At the PBEsol on HSE06 bands+SOC level, electrons as charge carriers in 2H-WTe2 (remark: Along at least one direction, the mobility isn't converged) shows an effective density of states N_eff at 300 K of 5.0 ×10¹⁹ per cm³, a model-predicted Seebeck coefficient α at a doping level of 1e18 cm⁻³ and T = 300 K of -480 μV/K, a highest model-predicted power factor (PF) at 300 K of 24 μW/(cm K²), an ε_∞ of 13.9, a static dielectric constant ε_0 of 14.7 and a ħω_max of 30 meV.
According to PBEsol on HSE06 bands+SOC, electrons as charge carriers in TeSe5 (C2) (remark: The mobility isn't shown to be converged with the carriers' mesh of wavevectors) has an effective density of states N_eff at 300 K of 0.53 ×10¹⁹ per cm³, a model-predicted Seebeck coefficient α at a doping level of 1e18 cm⁻³ and T = 300 K of -340 μV/K, a highest model-predicted power factor (PF) at 300 K of 13 μW/(cm K²), an ε_∞ of 12.4, a static dielectric constant ε_0 of 15.3 and a ħω_max of 30 meV.